First-principles data

compound & symmetry & method & V/N [A^3/atom] \\
\hline
SnNaP & P63mc & HSE06 & 26.3 \\
La5Li4C2 & I4/mmm & r²SCAN+rVV10 & 24.1 \\